Calculated properties

DFT (r2SCAN) gives the (010) face of Cu₂S₂SeSi (Imm2) (slab thickness = 16.5 Å) a surface energy per unit area of 0.37 J m-2.
WC predicts that MoN₄Ti₄ (I4/m) (remark: doubtful: it includes the strain energy of another functional's geometry) has a heat of formation of -1.84 eV/atom.
DFT (r2SCAN) gives the (110) face of AgZnZr₄ (P4/mmm) (slab thickness = 6.9 Å) a surface energy per unit area of 1.79 J m-2.
LDA+SOC gives a (001)-oriented slab of Al₄CoGe₂Y₂ (around 10 Å in thickness, indices relative to the ordered structure's axes) (remark: doubtful) a density of states N(E) averaged over approximately E_F ± 0.2 eV of 0.618 states/eV per atom.